Computed values

1. TaSbO$_{5}$ (I4mm), at 3 GPa: GGA-PBEsol cell length a 5.284 Å, lattice constant c 9.091 Å, density 5.008 g/cc, mean NN distance 1.889 Å, shortest O–neighbor distance in the first coordination shell 1.840 Å, longest O bond length in the first coordination shell 1.912 Å
2. CuSbSe2 (R3m), at 1 GPa: GGA-PBE cell length a 4.112 Å, density 5.449 g/cc, mean NN distance 2.514 Å, shortest Cu–neighbor distance in the first coordination shell 2.391 Å, longest Cu bond length in the first coordination shell 2.501 Å, volume change -2.845 %
3. Hf$_{3}$ZrSe$_{8}$, 2D sheet: GGA-PBE cell length a 7.559 Å, mean NN distance 2.689 Å, thickness excluding van der Waals radii 3.155 Å, shortest Se–neighbor distance in the first coordination shell 2.687 Å, longest Se bond length in the first coordination shell 2.703 Å
4. SnWO5 (Pm), +1.2% uniaxial strain along [100]: GGA-PBEsol cell length a 3.840 Å, b lattice parameter 3.778 Å, lattice constant c 6.713 Å, density 6.601 g/cc, mean NN distance 1.895 Å, shortest Sn–neighbor distance in the first coordination shell 1.948 Å